First-principles data

disordered RuO2 layer on Ru(0001), with 3.8 OH per nm² (a model of ruthenium's native oxide), reaction pyridine → C5H5N* (in which its C bonds to the surface's O), 1.57 nm² cell, gas at 10 Pa by transition-state theory on optB88-vdW//r2SCAN+rVV10 (remark: r2SCAN+rVV10 missed its lab check on sticking probabilities; a higher saddle may lie on the way; includes a rearrangement of the surface; its electronic state is in doubt; one patch of a glass that a learned potential made; the product can fall back, so it assumes a further step that takes 1 s; with estimated vibrations) => log10 of net reaction events per site per second at 150 °C, disregarding competing reactions -16.3, log10 of net reaction events per site per second at 250 °C, disregarding competing reactions -13.5, log10 of net reaction events per site per second at 350 °C, disregarding competing reactions -13.2, log10 of net reaction events per site per second at 450 °C, disregarding competing reactions -13.2
a-HfO2 with a surface OH coverage of 6.7 per nm², reaction O-H* + HfCl4 → O-HfCl3* + HCl at a full inhibitor layer of 2,2,6,6-tetramethyl-3,5-heptanedione (enol) (bound by Hthd + OH* → C11H19O2* + H2O; 1.7 per nm²), 1.19 nm² cell, gas at 10 Pa by transition-state theory on rev-vdW-DF2//r2SCAN+rVV10 (remark: not checked against measurements; a surface atom is drawn up, over an unknown barrier; an unconfirmed saddle; one patch of a glass that a learned potential made; with estimated vibrations) => log10 of net reaction events per site per second at 150 °C, disregarding competing reactions -9.2, log10 of net reaction events per site per second at 250 °C, disregarding competing reactions -7.7, log10 of net reaction events per site per second at 350 °C, disregarding competing reactions -6.7
amorphous Si3N4 with surface densities of 4.3 NH2 and 4.3 NH per nm², reaction [C2H3O2]* + Ru(chd)(CO)3 → [C2H3O2]Ru(chd)(CO)2* + CO (Ru(chd)(CO)3 = tricarbonyl(1,3-cyclohexadiene)ruthenium) at a full inhibitor layer of acetic acid (bound by AcOH + NH2* → C2H3O2* + NH3; 4.3 per nm²), less one molecule per cell,, 1.16 nm² cell, gas at 10 Pa by transition-state theory on HSE06-D3(BJ)//r2SCAN+rVV10 (remark: not checked against measurements; from a constrained structure, not a true saddle; its edge-sharing tetrahedra may be unusually reactive; one patch of a glass that a learned potential made; the separated products may be too high; the slab has a lower form; with estimated vibrations) => log10 of net reaction events per site per second at 150 °C, disregarding competing reactions -15.5, log10 of net reaction events per site per second at 250 °C, disregarding competing reactions -12.6, log10 of net reaction events per site per second at 350 °C, disregarding competing reactions -10.7
a-Al2O3 with a surface OH coverage of 7.2 per nm², reaction O-H* + MoO2Cl2 → O-MoO2Cl* + HCl at a full inhibitor layer of isopropanol (bound by iPrOH + OH* → C3H7O* + H2O; 3.6 per nm²), 1.11 nm² cell, gas at 10 Pa by transition-state theory on r2SCAN+rVV10 (remark: not checked against measurements; one patch of a glass that a learned potential made; the slab has a lower form; with estimated vibrations) => log10 of net reaction events per site per second at 250 °C, disregarding competing reactions -0.9, log10 of net reaction events per site per second at 400 °C, disregarding competing reactions -1.0, log10 of net reaction events per site per second at 550 °C, disregarding competing reactions -1.1
Ru (0001), bare, reaction [C4H9S]* + HfCpCl3 → Cl* + [C4H9S]Hf(C5H5)Cl2 (HfCpCl3 = trichloro(cyclopentadienyl)hafnium) at a full inhibitor layer of butanethiol (bound by BuSH → C4H9S* + ½ H2; 5.7 per nm²), less one molecule per cell,, 1.57 nm² cell, gas at 10 Pa by transition-state theory on rev-vdW-DF2//r2SCAN+rVV10 (remark: not checked against measurements; from a constrained structure, not a true saddle; with estimated vibrations) => log10 of net reaction events per site per second at 150 °C, disregarding competing reactions -15.5, log10 of net reaction events per site per second at 250 °C, disregarding competing reactions -12.9, log10 of net reaction events per site per second at 350 °C, disregarding competing reactions -11.1
methylated amorphous SiO2 as a model for SiOCH, with 2.8 Si–CH3 nm⁻² and 1.4 OH nm⁻², reaction Ru(tmm)(CO)3 → Ru(tmm)(CO)2* + CO (Ru(tmm)(CO)3 = tricarbonyl(trimethylenemethane)ruthenium) at a full inhibitor layer of tris(dimethylamino)(methyl)silane (bound by SiMe(NMe2)3 + H* → SiC5H15N2* + C2H7N; 0.7 per nm²), 1.45 nm² cell, gas at 10 Pa by transition-state theory on optB88-vdW//r2SCAN+rVV10 (remark: not checked against measurements; one patch of a glass that a learned potential made; the slab may have a lower form; with estimated vibrations) => log10 of net reaction events per site per second at 150 °C, disregarding competing reactions -14.7, log10 of net reaction events per site per second at 250 °C, disregarding competing reactions -12.0, log10 of net reaction events per site per second at 350 °C, disregarding competing reactions -10.2
amorphous Si2N2O (1.7 NH2/nm², 3.4 OH/nm², 3.4 NH/nm²), reaction N-H* + SiMe3(NMe2) → N-SiMe3* + HNMe2 (SiMe3(NMe2) = (dimethylamino)trimethylsilane), 1.18 nm² cell, gas at 10 Pa by transition-state theory on ωB97M-V//r2SCAN+rVV10 (remark: r2SCAN+rVV10 missed its lab check on sticking probabilities; its edge-sharing tetrahedra may be unusually reactive; one patch of a glass that a learned potential made; the slab has a lower form; with estimated vibrations) => log10 of net reaction events per site per second at 150 °C, disregarding competing reactions -7.9, log10 of net reaction events per site per second at 250 °C, disregarding competing reactions -6.9, log10 of net reaction events per site per second at 350 °C, disregarding competing reactions -6.2, log10 of net reaction events per site per second at 450 °C, disregarding competing reactions -5.7
W (110), bare, reaction MoCl5 → MoCl4* + Cl* at a full inhibitor layer of acetylacetone (enol) (bound by Hacac → C5H7O2* + ½ H2; 2.7 per nm²), 1.48 nm² cell, gas at 10 Pa by transition-state theory on optB88-vdW//r2SCAN+rVV10 (remark: not checked against measurements; an unconfirmed saddle; other bonds change too; the inhibitors move aside, over an unknown barrier; the product can fall back, so it assumes a further step that takes 1 s; with estimated vibrations) => log10 of net reaction events per site per second at 250 °C, disregarding competing reactions -3.7, log10 of net reaction events per site per second at 400 °C, disregarding competing reactions -6.0, log10 of net reaction events per site per second at 550 °C, disregarding competing reactions -7.4
bare TiN(100) slab, reaction [C4H9S]* + Mo(cht)(CO)3 → [C4H9S]Mo(cht)(CO)2* + CO (Mo(cht)(CO)3 = tricarbonyl(cycloheptatriene)molybdenum) at a full inhibitor layer of butanethiol (bound by BuSH → C4H9S* + ½ H2; 5.6 per nm²), 1.78 nm² cell, gas at 10 Pa by transition-state theory on optB88-vdW//r2SCAN+rVV10 (remark: not checked against measurements; from a constrained structure, not a true saddle; its electronic state is in doubt; the final products' energy is unknown; the reference layer relaxed to a lower form; with estimated vibrations) => log10 of net reaction events per site per second at 150 °C, disregarding competing reactions -61.2, log10 of net reaction events per site per second at 250 °C, disregarding competing reactions -50.1, log10 of net reaction events per site per second at 350 °C, disregarding competing reactions -42.6
hydroxylated (-111) surface of monoclinic ZrO2, with 4.5 bridging OH groups per nm², reaction O-H* + MoCl5 → O-MoCl4* + HCl at a full inhibitor layer of aniline (bound by aniline + OH* → C6H6N* + H2O; 2.3 per nm²), 1.33 nm² cell, gas at 10 Pa by transition-state theory on HSE06-D3(BJ)//r2SCAN+rVV10 (remark: not checked against measurements; from a constrained structure, not a true saddle; the separated products may be too high; with estimated vibrations) => log10 of net reaction events per site per second at 250 °C, disregarding competing reactions 0.3, log10 of net reaction events per site per second at 400 °C, disregarding competing reactions 3.0, log10 of net reaction events per site per second at 550 °C, disregarding competing reactions 4.0
bare Cu(111), reaction [C4H9S]* + Ru(dmbd)(CO)3 → [C4H9S]Ru(dmbd)(CO)2* + CO (Ru(dmbd)(CO)3 = tricarbonyl(2,3-dimethylbutadiene)ruthenium) at a full inhibitor layer of butanethiol (bound by BuSH → C4H9S* + ½ H2; 6.1 per nm²), 1.48 nm² cell, gas at 10 Pa by transition-state theory on r2SCAN+rVV10 (remark: not checked against measurements; from a constrained structure, not a true saddle; the final products' energy is unknown; with estimated vibrations) => log10 of net reaction events per site per second at 150 °C, disregarding competing reactions -89.8, log10 of net reaction events per site per second at 250 °C, disregarding competing reactions -73.3, log10 of net reaction events per site per second at 350 °C, disregarding competing reactions -62.1
bare Mo(110), reaction [C4H9S]* + Ru(EtCp)2 → EtCp* + [C4H9S]Ru(EtCp) (Ru(EtCp)2 = bis(ethylcyclopentadienyl)ruthenium) at a full inhibitor layer of butanethiol (bound by BuSH → C4H9S* + ½ H2; 5.9 per nm²), less one molecule per cell,, 1.54 nm² cell, gas at 10 Pa by transition-state theory on optB88-vdW//r2SCAN+rVV10 (remark: not checked against measurements; a structure isn't fully relaxed; from a constrained structure, not a true saddle; the final products' energy is unknown; with estimated vibrations) => log10 of net reaction events per site per second at 150 °C, disregarding competing reactions -51.3, log10 of net reaction events per site per second at 250 °C, disregarding competing reactions -41.8, log10 of net reaction events per site per second at 350 °C, disregarding competing reactions -35.3